Computed values

- V_O filled by one H in amorphous InGaZnO4 (cooling rate = 3 K/ps), mean over sites: DD-PBE0 (remark: a learned potential made the glass; not checked against measurements; leaves out levels buried in the valence band, so may be too shallow; some of its traps are shallow in r2SCAN, and may ionise in a larger cell) filled KS defect level referenced to the conduction-band minimum, charge -1 -1.89 eV
- wurtzite CdS, Sn substitutional on S: r²SCAN+rVV10 with HSE06 band edges (remark: a charge may not be stable) ZPL (h⁺ capture at q = 0) 1.33 eV, d_FC (hole capture, initial charge state 0) 0.39 eV, average phonon energy for hole capture in charge state 0 19 meV, lower bound on the Huang–Rhys factor S for hole capture in charge state 0 20.3, classical barrier for nonradiative hole capture in charge state 0 0.57 eV, PL FWHM (300 K, hole capture, initial charge 0) 0.34 eV
- wurtzite-type AlN with lanthanum on 25% of the cation sites, segregated to every second (0001) plane, stress-free, Al36La12N48 cell: r²SCAN+rVV10 mean basal-plane Born effective charge of Al (⊥ c) 2.64 e, mean transverse (Born) effective charge Z*_T of Al for displacement and polarization along c 2.72 e, mean basal-plane Born effective charge of La (⊥ c) 4.00 e, mean transverse (Born) effective charge Z*_T of La for displacement and polarization along c 3.57 e, mean basal-plane Born effective charge of N (⊥ c) -2.98 e, mean transverse (Born) effective charge Z*_T of N for displacement and polarization along c -2.93 e
- SiO on Al/Co-terminated CoAl(110): rev-vdW-DF2 (remark: this method missed its lab check) E_ad (negative = bound) -2.79 eV, ΔE_f (vs. H2O(g), SiH4(g), H2(g)) -1.48 eV
- dissociation of adsorbed CH3C(CH3)OH into adsorbed CH3C(CH3)O and H on Rh(111): harmonic transition-state theory on r²SCAN+rVV10//rev-vdW-DF2 (remark: the same calculation in rev-vdW-DF2 missed its lab check on barriers; the slab's lower magnetic state isn't used) log10 k_fwd (s⁻¹) at 200 °C 6.8, log10 k_fwd (s⁻¹) at 300 °C 7.9, log10 k_fwd (s⁻¹) at 400 °C 8.7, common logarithm of the rate constant of the back reaction in s⁻¹ per site, at 300 °C and unit coverages 3.7
- tetragonal (P42/nmc) Hf0.5Zr0.5O2:Gd with Gd at a cation-site fraction of 6.25% and compensating V_O at an O-site fraction of 1.56%, clamped to the polar phase's (111) plane at +1% biaxial strain, in its own lowest orientation, one quasi-random Hf15Zr15Gd2O63 cell: PBEsol (remark: the same calculation in r2SCAN+rVV10 missed its lab check; the tetragonal cell is distorted, and is tetragonal only on average) average low-frequency dielectric constant at constant strain 39.6, clamped out-of-plane static dielectric constant, with the fourfold axis tilted about 55° from the normal 35.7, lowest eigenvalue of the clamped static dielectric tensor 21.2, intermediate principal static dielectric constant (strain-clamped) 45.1, highest principal static relative permittivity at constant strain 52.4
- Ir (space group Fm-3m), free-standing 1.11 nm thick (111) film, 5 atomic layers, 300 K, current along [1-21]: r2SCAN (remark: not checked against measurements; its moments are unsure) ballistic-limit G/W 25.0 G₀/nm, ballistic conductance normalised to cross-sectional area 1.75 ×10¹⁵ S/m², area-normalized ballistic conductance relative to bulk 0.878, σ/σ_bulk (same constant τ) 0.756
- aqueous conversion of [Si(C2O4)2(OH)(H2O)]⁻ (octahedral, singlet, ligand bound by 4 carboxyl O) to [Si(C2HO4)(C2O4)(OH)2]⁻ (trigonal bipyramidal, singlet, ligand bound by 3 carboxyl O, protonated at carboxyl O), balanced by liquid water; ligand, in any protonation state: oxalate: r²SCAN-D4/SMD//B3LYP-D4 with no outer waters (remark: not checked against measurements) standard Gibbs energy change at 25 °C 9.0 kJ mol⁻¹
- neutral P atom interacting with a neutral Au atom in vacuum, lowest electronic state found, head-on collision, by centre-of-mass energy: scalar-relativistic LDA (remark: not checked against measurements) distance of closest approach at 1 eV 1.673 Å, distance of closest approach at 3 eV 1.613 Å, distance of closest approach at 10 eV 1.478 Å, distance of closest approach at 30 eV 1.290 Å, distance of closest approach at 100 eV 1.049 Å, distance of closest approach at 300 eV 0.825 Å
- dissociation of Ta(NH)Br* into Ta(NH)* and Br* on N-terminated ε-TaN(10-11): rev-vdW-DF2 (remark: this method missed its lab check) activation energy (E_a) relative to the adsorbed reactant state 0.47 eV
- formation of CH3NCH* and H* from CH3NCH2* on the Mo/N-terminated β-Mo2N(001) slab: rev-vdW-DF2 d(C–H) at the transition state for the bond being cleaved 1.74 Å, imaginary frequency of the transition state (magnitude, rigid slab) 645 1/cm, net QTAIM charge on the adsorbate in the transition state -1.00 e, ZPE correction to E_a,fwd -0.10 eV
- Cu_3 on clean Ge(100)-p(2×2) with buckled dimers, lowest form found, unreacted with the surface: r²SCAN+rVV10 (remark: this method missed its lab check; may include a change of the surface itself; an atom lies within the surface) ΔE per atom relative to bulk metal 0.80 eV, E_bind per atom, free-atom reference (positive = stable) 3.33 eV
- pseudomorphic aluminum film two atomic layers thick on (0001)-oriented ruthenium: r²SCAN+rVV10 (remark: the added element's arrangement is assumed) work function Φ 4.0 eV
- methyl alcohol adsorbed on an uncovered tantalum (110) surface, coverage 0.81 per nm², intact: r²SCAN+rVV10 (remark: this method missed its lab check; at best metastable, as a reacted form is lower in r2SCAN+rVV10) energy of adsorption, negative when adsorption is favorable -1.11 eV
- H2F3⁻-mediated Si–N bond breaking in the Si(NH2)2F-NHSiH3 cluster model of silicon nitride in water, 3 further explicit waters, etchant at 1 mol/L, associative path: ωB97M-V/SMD//B3LYP-D4 (remark: this method missed its lab check; the change with temperature is unreliable; probably overstates the barrier, as another protonated group would leave first; ωB97M-V's Si-N barriers are far below those from measured etch rates) effective activation Gibbs energy at 80 °C (maximum rise above the lowest preceding minimum, reactants included) 45.8 kJ mol⁻¹, log₁₀(k_TST/s⁻¹) per bond (80 °C, [etchant] = 1 M) 6.1
- gas-phase dissociative electron attachment e⁻ + Hf(OEt)4 → Hf(OEt)3⁻ + OEt: r²SCAN-D4//ωB97X-D3(BJ) (remark: not checked against measurements; a structure keeps a stray imaginary mode) thermochemical threshold E_th(0 K) 4.60 eV
- Co (space group P63/mmc), cleavage through a sheet of Sc on Co sites in the (0001) plane, 4.78 Sc per nm² or 1 per 4 primitive cells of the plane, neutral cell, cut between atomic planes 1.98 Å apart: r²SCAN+rVV10 on rescaled PBEsol geometries (remark: the same calculation in PBEsol missed its lab check) change in relaxed work of separation per Sc atom (bulk-to-surface segregation energy, negative if embrittling) -1.41 eV, relative change in relaxed work of separation with respect to the pure crystal -21.1 %
- polar orthorhombic (Pca21) HfO2 with Mg on 3.12% of the cation sites and compensating vacancies on 1.56% of the O sites, (001) film at +3% biaxial strain, one quasi-random Hf31MgO63 cell, uniform polarization reversal with oxygen crossing the cation planes, through Pbcm: HSE06 on r²SCAN+rVV10 geometries calculated energy gap (at the transition state) 4.7 eV
- the gas-phase dissociation HfF3(NMe2) → HfF3 + NMe2: ωB97M-V//ωB97X-D3(BJ) (remark: not checked against measurements) bond dissociation energy at 0 K 4.13 eV
- amorphous Al2O3 on β-Ga2O3(-201), O atom (bonded to 2 Al at 1.94 to 2.06 Å and 2 Ga at 1.94 to 2.02 Å; 0.7 Å into the amorphous Al2O3 from the interface) in a stack: HSE06 (remark: one small model of the interface; the glass has partly ordered) ground-state intrinsic atomic orbital (IAO) charge on the oxygen atom -0.79 e
- gaseous Sb(OH)2, name: dihydroxoantimony: CCSD(T)//ωB97X-D3(BJ) (remark: not checked against measurements) VIE 7.84 eV, adiabatic ionization energy (AIE) 7.38 eV, EA (vertical) 0.81 eV, adiabatic electron affinity EA_ad 1.09 eV, negative-ion vertical detachment energy 1.25 eV
- Ti(CH3CH(CH3)O)4 adsorbed on Si-terminated C49-TiSi2(021) (axes a < c < b): r²SCAN+rVV10//rev-vdW-DF2 (remark: the same calculation in rev-vdW-DF2 missed its lab check) E_ad (negative = bound) -2.12 eV, formation energy referenced to solid Ti and gas-phase CH4, H2O and H2 2.96 eV
- amorphous In-Ga-Zn oxide (In:Ga:Zn = 5:1:3), O atom (neighbours Ga at 1.89 Å (which has 5 O), In at 2.11 Å (4 O), In at 2.42 Å (6 O), In at 2.61 Å (6 O); 2.82 Å from the defect) at an O vacancy holding one H (charge -1; as H on metal; the missing O was bonded to 2 In, 1 Ga and 1 Zn; nearest metals In at 1.8 Å, In at 1.9 Å, In at 2.7 Å, In at 3.3 Å and Ga at 3.6 Å): LAK ΔSCF on r²SCAN geometries (remark: not checked against measurements; a learned potential made the glass; it may ionize in a larger cell; metals trap two of the electrons, and in HSE06 such forms are almost never as stable as charge +1; without the cell's charged background, about 0.2 eV higher per unit of positive charge) O 1s BE shift vs. mean O BE of the defect-free film -1.14 eV
- the reaction SiH2N(CH3)2* → N(CH3)2* + SiH2* on Si-terminated hexagonal MoSi2(10-11): rev-vdW-DF2 (remark: this method missed its lab check; the surface itself rearranges; further bonds break past the saddle) activation energy (E_a) relative to the adsorbed reactant state 0.37 eV